compound & symmetry & theory & heat capacity per unit mass at constant volume and 298 K [kJ/(kg K)] \\
\hline
tysonite lanthanum fluoride & P$\bar{3}$c1 & r²SCAN & 0.452 \\
B$_2$HO$_9$P$_2$Rb & P2$_1$/c & r²SCAN & 0.644 \\
calcite-type FeBO3 & R-3c & r2SCAN+U & 0.674 \\
B$_2$GeMgO$_6$ & C2/c & r²SCAN & 0.672 \\
AgCu$_3$F$_7$ & P$\bar{1}$ & r²SCAN & 0.554 \\
Bi4MgTe7 & P-3m1 & r2SCAN+rVV10 & 0.168 \\
BLaN$_2$ & P$\bar{1}$ & r²SCAN & 0.354 \\
Y3CuSiSe7 & P63 & r²SCAN & 0.309 \\
MgO$_4$V$_2$ & Cm & r2SCAN+U & 0.680 \\
InSbSe & Cm & r2SCAN+rVV10 & 0.229 \\
BaO$_8$P$_2$Sn & P$\bar{3}$ & r²SCAN & 0.448 \\
CuLu$_3$O$_6$ & P$\bar{1}$ & r²SCAN & 0.288 \\